Simulation summary

BLYP run on In4B2Sb3As3 [P-4m2] finished: N(E) within ~0.4 eV of E_F = 0.168 states/eV per atom
HSEsol run on RuCo2NiRh2Al6 [Pmm2] finished: N(E) within ~0.4 eV of E_F = 0.185 states/eV per atom
DFT-PBEsol run on CoPdZrSi2 [F222], I-4m2 order finished: N(E) within ~0.4 eV of E_F = 0.622 states/eV per atom
DFT-HSE06 run on B19 TiPd [Pmma, orthorhombic] finished: N(E) within ~0.4 eV of E_F = 0.710 states/eV per atom
DFT-HSE06 run on BaLaP2O8 [P-3m1, trigonal], using the BaScP2O8 cell parameters finished: N(E) within ~0.4 eV of E_F = 0.597 states/eV per atom
TASK run on Ta3Nb4C2N5 [R3m, rhombohedral] finished: N(E) within ~0.4 eV of E_F = 0.345 states/eV per atom
mBEEF run on Co9AgCu2 [P-1, triclinic] finished: N(E) within ~0.4 eV of E_F = 0.685 states/eV per atom, spin polarisation of the electronic states near the Fermi level = -60.92 %, maximum atom-resolved spin moment = 1.881 Bohr magnetons
DFT-r2SCAN run on Sn6C5Si5 [P3m1, trigonal] finished: N(E) within ~0.4 eV of E_F = 0.159 states/eV per atom
DFT-PBEsol run on Sr2Mg2ZnHg3Si4 [P1] finished: N(E) within ~0.4 eV of E_F = 0.207 states/eV per atom, energy relative to the Cm ordering with 39% unlike pairs = 0.860 meV per atom
OFR2 run on RuPtNi4Si6 [Pmm2, orthorhombic] finished: N(E) within ~0.4 eV of E_F = 0.248 states/eV per atom
DFT-PBEsol run on In2Sb2Al3As7 [R3m] finished: N(E) within ~0.4 eV of E_F = 0.332 states/eV per atom
GAM run on Ir2ZnAl [Fm-3m] (remark: doubtful) finished: N(E) within ~0.4 eV of E_F = 0.288 states/eV per atom
rev-vdW-DF2 run on As8Te3 [R-3m], -3% biaxial strain in the (0001) plane finished: N(E) within ~0.4 eV of E_F = 0.237 states/eV per atom, E_strained − E_unstrained = 14.20 meV per atom, mean in-plane stress (negative in compression) = -2.950 GPa
DFT-PBEsol run on Fe8GaP4 [I4/m] finished: N(E) within ~0.4 eV of E_F = 0.993 states/eV per atom, spin polarisation of the electronic states near the Fermi level = -11.91 %, maximum atom-resolved spin moment = 1.891 Bohr magnetons
DFT-PBEsol run on ordered Ba0.5Ca0.5Pb2 [Pnma, orthorhombic], under biaxial strain of +4.5% in the (010) plane, other dimensions fixed finished: N(E) within ~0.4 eV of E_F = 0.563 states/eV per atom, E_strained − E_unstrained = 28.76 meV per atom, mean in-plane stress (negative in compression) = 2.704 GPa
rVV10 run on Pt2NiPdSe8 [P-1, triclinic] finished: N(E) within ~0.4 eV of E_F = 0.405 states/eV per atom, isotropic shear modulus μ (Hill approximation) = 27.51 GPa, modulus of elasticity (Hill average) = 71.55 GPa, isotropic Poisson ratio (VRH) = 0.300
N12 run on TiCoIrAg [P4222] finished: N(E) within ~0.4 eV of E_F = 0.872 states/eV per atom, spin polarisation of the electronic states near the Fermi level = -40.39 %, maximum atom-resolved spin moment = 0.963 Bohr magnetons
r²SCAN+rVV10 run on Ti4MoGa [P4/mcc, tetragonal] finished: N(E) within ~0.4 eV of E_F = 1.163 states/eV per atom
DFT-HSE06 run on CePd2Al3In5 [Cm], -3% biaxial strain in the (100) plane finished: N(E) within ~0.4 eV of E_F = 0.227 states/eV per atom, spin polarisation of the electronic states near the Fermi level = -0.27 %, maximum atom-resolved spin moment = 0.995 Bohr magnetons
HSEsol run on Hf5Al4 [P6_3/mcm, hexagonal] finished: N(E) within ~0.4 eV of E_F = 0.598 states/eV per atom
DFT-r2SCAN run on TiIrO4 [Pmmm] finished: N(E) within ~0.4 eV of E_F = 0.290 states/eV per atom, energy relative to the ordered I41md structure = -24.01 meV per atom
DFT-PBEsol run on NaPdAu3C6N6 [P312], at 12 GPa (remark: doubtful: the average over energy may be far from the value at the Fermi level itself, and can even change the other way) finished: N(E) within ~0.4 eV of E_F = 0.332 states/eV per atom
HSEsol run on CrPt5 [Pm], on the lattice of CrAu5 finished: N(E) within ~0.4 eV of E_F = 0.722 states/eV per atom, spin polarisation of the electronic states near the Fermi level = -19.35 %, maximum atom-resolved spin moment = 3.493 Bohr magnetons
DFT-r2SCAN run on Ni4AgPdSn8 [C2/m, monoclinic], (001) plane strained biaxially by -1% finished: N(E) within ~0.4 eV of E_F = 0.329 states/eV per atom, E_strained − E_unstrained = 2.166 meV per atom, mean in-plane stress (negative in compression) = -1.812 GPa
AM05 run on CuMoO4-III [P-1], +2% biaxial strain in the (001) plane finished: N(E) within ~0.4 eV of E_F = 0.413 states/eV per atom, maximum atom-resolved spin moment = 0.002 Bohr magnetons
DFT-HSE06 run on Au2Sn3Pb [P-4m2, tetragonal] (remark: doubtful: the k-mesh, or the interpolation on it, may be too coarse) finished: N(E) within ~0.4 eV of E_F = 0.509 states/eV per atom
DFT-PBEsol run on Sb3Te4 [P6_3/m, hexagonal] finished: N(E) within ~0.4 eV of E_F = 0.533 states/eV per atom
TM run on ordered TiS0.2SeTe0.8 [P3m1, trigonal], using the Hf5SSe5Te4 cell parameters finished: N(E) within ~0.4 eV of E_F = 0.622 states/eV per atom
vdW-DF-cx run on Ge7Si4C3 [R3m, rhombohedral] finished: N(E) within ~0.4 eV of E_F = 0.094 states/eV per atom
DFT-r2SCAN run on HfTiSn4Al6 [I-42m] finished: N(E) within ~0.4 eV of E_F = 0.359 states/eV per atom
LAK run on HfPt3Se5Te3 [P3m1, trigonal] finished: N(E) within ~0.4 eV of E_F = 0.272 states/eV per atom
DFT-r2SCAN run on TiWS2Se2 [P-3m1, trigonal], (0001) plane strained biaxially by -0.5% finished: N(E) within ~0.4 eV of E_F = 0.240 states/eV per atom